Simulation summary

With r2SCAN+rVV10, we obtain for the (101) surface of Cs2HfI4Br2 [P42/mnm] (remark: about 0.4 eV more on a face of like energy) a semilocal electron affinity χ = E_vac − E_C of 3.23 eV and a semilocal ionization energy of 5.90 eV.
Calculations on CsKWS₄ [Pnma] with HSE06+D3 yield a calculated bandgap of 2.69 eV.
With DFT-r2SCAN, we obtain for the (121) surface of Mo2C [Pbcn] a work function of 4.65 eV. As measured, Mo2C (phase not stated) has a work function of 4.74 eV.
Calculations on H in an interstitial position in Lu₂Si₂O₇ [P4₁2₁2] with DFT-r2SCAN yield an interstitial hydrogen binding energy of -2.83 eV, a ΔV_rel(H_i) of 3.2 Å3 and a total magnetic moment of the cell with one extra H atom relative to the pristine cell of 1 μB.
Calculations on CaY₁₄HfON₁₅ [P4/mmm] with r2SCAN+D4 yield a shear elastic modulus of 129 GPa and a modulus of elasticity in tension of 309 GPa.
Calculations on the (10-1) surface of Li7AlNb2O10 [P2/c] with DFT-r2SCAN yield a surface formation energy of 0.92 J m⁻².
Calculations on AgAlS₂ [P4̄m2] with RPA on RPBE's orbitals, for r2SCAN+rVV10's lowest face yield an E_surf (RPA) of 0.62 J m⁻².
Calculations on K₂OsO₄ [I4/mmm] (NSP calculation) with DFT-r2SCAN yield a ΔE_f of -1.49 eV/atom.
Calculations on HfZr₂S₆ [P3̄1m] with r2SCAN+rVV10 yield an average volume per atom of 22.7 Å³/atom.
Calculations on Ag₂CdGeS₄ [Pc] with HSEsol yield a calculated bandgap of 1.97 eV. Experimentally, Ag2CdGeS4 (orthorhombic) has a band gap of 2.32 eV.
With DFT-r2SCAN, we obtain for LiBTeO5 [P-1] a ΔE_f of -1.77 eV/atom.
Calculations on Ca₃Cu₄MgN₄ [P4̄m2] with DFT-HSE06 yield a calculated bandgap of 1.36 eV.